Simulation summary

AuGeNbO5 in P3 by r²SCAN -> V/N 12 Å3/atom
Cl6PtW in P-3 by PET-OMat, harmonic, on a structure that the potential relaxed and DFT didn't -> frequency of the softest zone-centre optic mode with a machine-learning interatomic potential (negative when imaginary) -1 cm⁻¹, maximum phonon frequency at Γ from a machine-learned interatomic potential (no NAC) 398 cm⁻¹, lowest phonon frequency at cell-doubling wavevectors from a machine-learning potential (negative if imaginary) -33 cm⁻¹, most negative phonon frequency (MLIP, 0 if no imaginary modes) -33 cm⁻¹, maximum phonon frequency (machine-learning potential) 399 cm⁻¹
Mg2O7Os2 in I4122 by r²SCAN -> maximum on-site magnetic moment 0.98 Bohr magnetons, saturation magnetisation μ_0M_s 0.00 T, energetic preference for ferromagnetism over the lowest-lying alternative ordering -193 meV per magnetic atom
Fe3O7V in R3 by r2SCAN+U -> V/N 12 Å3/atom